formula & system & functional & remark & log10 k for the surface reaction of the adsorbed reactant (k in s⁻¹, 300 °C) & log10 k for the surface reaction of the adsorbed reactant (k in s⁻¹, 400 °C) \\
\hline
α-cristobalite SiO$_2$(101) with a single-silanol surface concentration of 4.9 × 10¹⁴ cm⁻² & reaction O-Ge(OEt)3* + NH3 → O-Ge(NH2)(OEt)2* + EtOH (co-reactant's ligand exchange; following O-H* + Ge(OEt)4 → O-Ge(OEt)3* + EtOH; the grafted Ge is bonded to one O of the surface), slab area 1.63 nm² per cell & transition-state theory on HSE06-D3(BJ)//r2SCAN+rVV10 & r2SCAN+rVV10 missed its lab check on barriers; a higher saddle may lie on the way; the products lie above the transition state & 4.0 & 5.0 \\